Simulation summary

[PBEsol] Zr3Ag3Hg2 [Pmm2]: ΔEf = -0.06 eV/atom
[rSCAN] LaYSc2O6 [I-42m] (remark: doubtful: it includes the strain energy of another functional's geometry): ΔEf = -3.78 eV/atom
[PET-OMat-S (machine-learned potential)] TaNb2C3 [P-6m2]: ΔEf = -0.17 eV/atom
[LDA] ordered W0.5Mo0.5S2 [P-6m2] (remark: doubtful: it includes the strain energy of another functional's geometry): ΔEf = -1.06 eV/atom
[PBEsol] ordered W0.5Mo0.5S3 [P2_1]: ΔEf = -0.36 eV/atom
[PBEsol] ordered Mg0.5Zn0.5O [R-3m] (remark: doubtful: it includes the strain energy of another functional's geometry): ΔEf = -2.06 eV/atom
[optB88-vdW] monoclinic GaAlO3 (remark: doubtful: it includes the strain energy of another functional's geometry): ΔEf = -2.72 eV/atom
[r2SCAN] Lu4NiCd [F-43m] (remark: doubtful: it includes the strain energy of another functional's geometry): ΔEf = -0.34 eV/atom
[revPBE] Ge2ZrNbO6 [Pmm2] (remark: doubtful: it includes the strain energy of another functional's geometry): ΔEf = -1.89 eV/atom
[PET-OMAD-S (machine-learned potential)] InGa2Sb3 [P3m1]: ΔEf = -0.09 eV/atom
[PET-MAD-S 1.6 (machine-learned potential)] Ti4C3 [R-3m]: ΔEf = -0.68 eV/atom
[r²SCAN+rVV10] AlBNSb [P3m1] (remark: doubtful: it includes the strain energy of another functional's geometry): ΔEf = 0.07 eV/atom
[PBE] NbWSe4 [Cmmm]: ΔEf = -0.36 eV/atom
[PBEsol] moissanite-6H (silicon carbide), P63mc configuration 2 prior to optimization: ΔEf = -0.27 eV/atom; vs experiment: formation enthalpy = -65.2 kJ/mol (6H, 298 K)
[PBE] WTiS2Se2 [P-6m2] (remark: doubtful: it includes the strain energy of another functional's geometry): ΔEf = -0.84 eV/atom
[SCAN] Mo4Al2CO [P-3m1] (remark: doubtful: it includes the strain energy of another functional's geometry): ΔEf = -0.32 eV/atom
[PBE] NiCuSn2 [P-3m1] (remark: doubtful: it includes the strain energy of another functional's geometry): ΔEf = -0.12 eV/atom
[PBE] ordered PtNiGe0.5Si1.5 [Pm]: ΔEf = -0.52 eV/atom
[PBEsol] ordered SrZr0.5Ti0.5O3 [Pmm2]: ΔEf = -3.27 eV/atom
[PBE] In2BP2As [I-4m2] (remark: doubtful: it includes the strain energy of another functional's geometry): ΔEf = 0.09 eV/atom
[LDA] CdHg6Se3Te4 [R3m]: ΔEf = -0.19 eV/atom
[PBE+D3(BJ)] ordered In0.5Ga0.5S [R3m]: ΔEf = -0.64 eV/atom
[MACE-MPA-0 (machine-learned potential)] InSc2AlO6 [R3]: ΔEf = -3.02 eV/atom
[WC] HfNbN2 [Imma]: ΔEf = -1.78 eV/atom